Computed values

Task: estimate the HSE06 on r²SCAN geometries result for Al_Si at the Si core of the basal-plane 30° Shockley partial dislocation in SiC in P6₃mc (4H polytype, Burgers vector 1/3⟨1-100⟩, line along ⟨11-20⟩, glide plane (0001), core structure: glide set, with its core atoms paired along the line, one defect per 12.3 Å of line) (remark: the same calculation in r2SCAN missed its lab check in Si).
Answer: defect–dislocation binding energy at EF = EV + 0.72 eV, positive for attraction 1.62 eV and defect–dislocation binding energy at EF = EV + 2.96 eV, positive for attraction 0.36 eV

Task: estimate the r²SCAN on PBEsol geometries result for Ga_Mo at the 1/2⟨111⟩ edge dislocation in Mo in Im-3m (Burgers vector 1/2⟨111⟩, line along ⟨112⟩, glide plane (110), one defect per 7.7 Å of line) (remark: this method missed its lab check in other metals).
Answer: Eb to the dislocation, positive if attractive 0.78 eV

Q: What does HSE06 on r²SCAN geometries give for Ti_Si at a Lomer edge dislocation in Si in Fd-3m (Burgers vector 1/2⟨110⟩, line along ⟨110⟩, glide plane (001), core structure: 5/7 ring, one defect per 15.4 Å of line) (remark: the same calculation in r2SCAN missed its lab check; the crystal between the cell's cores is strongly sheared)?
A: The defect–dislocation binding energy at EF = EV + 0.23 eV, positive for attraction is 1.29 eV and the defect–dislocation binding energy at EF = EV + 0.93 eV, positive for attraction is 1.29 eV.

Task: estimate the RPBE on PBEsol geometries result for F interstitial at the 1/2⟨111⟩ 71° mixed dislocation in W in Im-3m (Burgers vector 1/2⟨111⟩, line along ⟨111⟩, glide plane (110), one defect per 8.2 Å of line) (remark: the same calculation in r2SCAN missed its lab check).
Answer: Eb to the dislocation, positive if attractive 3.68 eV

Task: estimate the dielectric-dependent r²SCAN hybrid on r²SCAN geometries result for beryllium on the gallium sublattice at the Ga-core 30° Shockley partial dislocation in GaAs in F-43m (Burgers vector 1/6⟨112⟩, line along ⟨110⟩, glide plane (111), core structure: glide set, with its core atoms paired along the line, one defect per 16.0 Å of line) (remark: the same calculation in r2SCAN missed its lab check in Si; includes the potential of a charged line, which depends on the cell).
Answer: defect–dislocation binding energy at midgap EF, q = +1 at the core and q = -1 in the bulk, positive for attraction 0.18 eV

Q: What does dielectric-dependent r²SCAN hybrid on r²SCAN geometries give for oxygen on the nitrogen sublattice at a threading edge dislocation with b = 1/3⟨11-20⟩ in GaN in P6₃mc (Burgers vector 1/3⟨11-20⟩, line along [0001], glide plane (1-100), core structure: 5/7 ring, one defect per 10.4 Å of line) (remark: the same calculation in r2SCAN missed its lab check in Si)?
A: The binding energy of the defect to the dislocation, positive for attraction, Fermi level 51% of the way from VBM to CBM, charge state 0 at the core vs +1 in the bulk is 1.30 eV.

Task: estimate the RPBE on PBEsol geometries result for interstitial N at the 60° dislocation with Burgers vector b = 1/2⟨110⟩ in Rh in Fm-3m (Burgers vector 1/2⟨110⟩, line along ⟨110⟩, glide plane (111), one defect per 8.0 Å of line) (remark: the same calculation in r2SCAN missed its lab check in other metals).
Answer: Eb to the dislocation, positive if attractive 1.03 eV

Task: estimate the HSE06 on r²SCAN geometries result for Ge on an interstitial site at the Shockley partial with a 30° angle between Burgers vector and dislocation line in Ge in Fd-3m (Burgers vector 1/6⟨112⟩, line along ⟨110⟩, glide plane (111), core structure: glide set, with its core atoms paired along the line, one defect per 16.1 Å of line) (remark: the same calculation in r2SCAN missed its lab check in Si; an electronic state is unsure).
Answer: binding energy to the dislocation in charge state 0 (positive = attractive) 1.63 eV